First-principles data

Y3Cu4Si4 [Immm]
functional: r2SCAN
compression modulus: 114 GPa

Rb2Zn3S4 (rubidium zinc sulfide) [Ibam]
functional: r2SCAN+rVV10
compression modulus: 36 GPa

Mg-Hg-Ga compound Mg4Hg3Ga [P4/mmm]
functional: r2SCAN
compression modulus: 55 GPa

Sc-Tc compound Sc2Tc [I4/mmm]
functional: PBEsol
compression modulus: 82 GPa

ThTe3 (thorium telluride) [Cmcm]
functional: r2SCAN+rVV10
compression modulus: 42 GPa

HfVO4 (hafnium vanadium oxide) [C2/m]
functional: r2SCAN+U
compression modulus: 152 GPa

Er5Rh2O12 (erbium rhodium oxide) [C2/m]
functional: r2SCAN
compression modulus: 175 GPa

Al15Ge16WO48 [P312]
functional: r2SCAN
compression modulus: 143 GPa